First-principles data

Q: What does HSE06+BSE give for monoclinic C<sub>3</sub>H<sub>9</sub>ClPb (P2<sub>1</sub>/m, no. 11)?
A: The E<sub>B</sub> of the lowest-lying direct exciton is 1.090 eV, the photon energy of the first optically allowed exciton resonance is 4.090 eV and the 589 nm refractive index with excitonic contributions included is 1.862.